First-principles data

Q: What does PBE give for Ba2NbO6Sc in P4/mmm, No. 123?
A: The average volume per atom is 14.4 Å³ per atom.